a (010)-oriented Mg3SSe2 surface (Cc, #9) (12.4 Å film) was studied in TASK, where its VBM depth below vacuum equals 6.47 eV.